r2SCAN ΔSCF on r2SCAN+rVV10 geometries predicts that a surface Ti atom (bonded to 8 Si, and to O of the adsorbate; 0.1 Å above the adsorbate-free surface's top heavy atom; one of 2 alike) beside intact adsorbed Si(OEt)4 on pristine (001) facet of C54-type TiSi2 (θ = 0.64 nm⁻²) (remark: its lab check passed, but had no case like this; the thin slab distorts; the surface is metastable, as it has a lower form) has a ΔE_B(Ti 2p3/2) relative to the substrate line of 0.85 eV, an initial-state part of BE(Ti 2p3/2) − BE(substrate Ti 2p3/2) of 1.14 eV and a final-state term of ΔE_B(Ti 2p3/2) relative to the substrate peak of -0.29 eV.
r2SCAN ΔSCF on r2SCAN+rVV10 geometries gives a surface Ti atom (bonded to 3 N, and to O and Ru of the adsorbate; 0.2 Å above the adsorbate-free surface's top heavy atom) beside reacted RuO4 (split into Ru (on Ti) and 4 × O (on Ti)) on bare TiN(111), ending in Ti (coverage 1.08 per nm²) (remark: its lab check passed, but had no case like this; other products may be lower) a ΔE_B(Ti 2p3/2) relative to the substrate line of -0.07 eV, an initial-state part of BE(Ti 2p3/2) − BE(substrate Ti 2p3/2) of -0.25 eV and a final-state term of ΔE_B(Ti 2p3/2) relative to the substrate peak of 0.18 eV.
PBEsol ΔSCF on r2SCAN+rVV10 geometries predicts that a Ti atom (in Cl3Ti; bonded to 3 Cl, and to 3 Pt of the surface) of the adsorbed product of the step TiCl4 → TiCl3* + Cl* on adsorbate-free Pt(111) (θ = 0.94 nm⁻²) (remark: not checked against measurements; the program warned about the relaxation's electronic state; the product may have lower forms; less sure for a transition metal in a compound) has a work-function-corrected Ti 2p3/2 binding energy shift vs. Ti with 4 bonded Cl neighbours in TiCl4 vapour (Φ of the adsorbate-free surface added) of -3.38 eV.
PBEsol ΔSCF on r2SCAN+rVV10 geometries predicts that a surface Ti atom (bonded to 6 O; 1.5 Å below the adsorbate-free surface's top heavy atom) beside intact adsorbed SiHCl3 on hydroxylated anatase TiO2(001), with 4.7 terminal OH per nm² (coverage 0.78 per nm²) (remark: its lab check passed, but had no case like this; the real surface's full reconstruction is left out; less sure for a transition metal in a compound) has a ΔE_B(Ti 2p3/2) relative to the substrate line of -0.15 eV.
PBEsol ΔSCF on r2SCAN+rVV10 geometries predicts that a Ti atom (bonded to 4 N, and to 2 O of the surface) of intact adsorbed Ti(NMe2)4 on Mo(110) surface with a 1/2 ML (2×1) oxygen overlayer in threefold sites (θ = 0.89 nm⁻²) (remark: not checked against measurements; at best metastable, as a reacted form is lower; less sure for a transition metal in a compound) has a core-level Ti 2p3/2 binding-energy shift (relative to Ti bonded to 4 N in gaseous Ti(NMe2)4, after adding the adsorbate-free surface's work function) of 0.20 eV.
PBEsol ΔSCF on r2SCAN+rVV10 geometries gives a Ti atom (bonded to 4 Cl, and to O of the surface) of intact adsorbed TiCl4 on clean m-HfO2(001) (θ = 0.95 nm⁻²) (remark: not checked against measurements; the surface is metastable, as it has a lower form; at best metastable, as a reacted form is lower; less sure, as electrons probably drifted into a level that the hole pulls down; less sure for a transition metal in a compound) a Ti 2p3/2 binding energy shift relative to Ti bonded to 4 Cl in gas-phase TiCl4 of -1.49 eV.
HSE06 ΔSCF on r2SCAN+rVV10 geometries gives a Ti atom (bonded to 4 Cl, and to 2 F of the surface) of intact adsorbed TiCl4 on AlN(0001), with three F for every four top Al atoms (coverage 1.00 per nm²) (remark: not checked against measurements; the slab has an unscreened polarization field; a bond of the surface opens; less sure, as electrons probably drifted into a level that the hole pulls down; less sure for a transition metal in a compound) a Ti 2p3/2 binding energy shift relative to Ti bonded to 4 Cl in gas-phase TiCl4 of 0.13 eV.
PBEsol ΔSCF on r2SCAN+rVV10 geometries gives a Ti atom (in Br3Ti; bonded to 3 Br, and to 3 Ni and Si of the surface) of reacted TiBr4 (split into Br3Ti (on Ni and Si) and Br (on Si)) on bare NiSi(010), in the setting Pnma, whose b is the shortest axis (coverage 0.89 per nm²) (remark: not checked against measurements; the thin slab distorts; the surface is metastable, as it has a lower form; other products may be lower; less sure for a transition metal in a compound) a work-function-corrected Ti 2p3/2 binding energy shift vs. Ti with 4 bonded Br neighbours in TiBr4 vapour (Φ of the adsorbate-free surface added) of -4.27 eV.
HSE06 ΔSCF on r2SCAN+rVV10 geometries predicts that a Ti atom (in Cl3Ti; bonded to 3 Cl, and to 2 O of the surface) of the adsorbed product of the step TiCl4 → TiCl3* + Cl* on adsorbate-free β-Ga2O3(010) (θ = 0.73 nm⁻²) (remark: not checked against measurements; the surface is metastable, as it has a lower form; the product may have lower forms; less sure, as electrons probably drifted into a level that the hole pulls down; less sure for a transition metal in a compound) has a Ti 2p3/2 binding energy shift relative to Ti bonded to 4 Cl in gas-phase TiCl4 of -0.98 eV.
RPBE ΔSCF on r2SCAN+rVV10 geometries gives a Ti atom (in I3Ti; bonded to 3 I, and to 4 W of the surface) of reacted TiI4 (split into I3Ti (on W) and I (on W)) on bare W(110) (coverage 0.88 per nm²) (remark: not checked against measurements; other products may be lower; less sure for a transition metal in a compound) a core-level Ti 2p3/2 binding-energy shift (relative to Ti bonded to 4 I in gaseous titanium tetraiodide, after adding the adsorbate-free surface's work function) of -4.03 eV.
HSE06 ΔSCF on r2SCAN+rVV10 geometries gives a Ti atom (bonded to 4 O, and to O of the surface) of intact adsorbed Ti(OMe)4 on hydroxyl-terminated α-Al2O3(0001) at a bridging OH coverage of 15.3 nm⁻² (θ = 0.73 nm⁻²) (remark: not checked against measurements; less sure, as electrons probably drifted into a level that the hole pulls down; less sure for a transition metal in a compound) a core-level Ti 2p3/2 binding-energy shift (relative to Ti bonded to 4 O in gaseous Ti(OMe)4) of -0.50 eV.
PBEsol ΔSCF on r2SCAN+rVV10 geometries gives a Ti atom (in C6H14O2Ti; bonded to 2 O, and to 2 O of the surface) of the adsorbed product of the step O-H* + O-Ti(OiPr)3* → (O)2Ti(OiPr)2* + iPrOH (earlier: Ti(OiPr)4 binds at O-H and loses OiPr as iPrOH) on a-InGaZnO4 functionalized with OH at 6.9 groups/nm² (θ = 0.86 nm⁻²) (remark: not checked against measurements; one small patch, and a learned potential made the glass; the surface is metastable, as it has a lower form; the product may have lower forms; less sure for a transition metal in a compound) a core-level Ti 2p3/2 binding-energy shift (relative to Ti bonded to 4 O in gaseous Ti(OiPr)4) of -0.59 eV.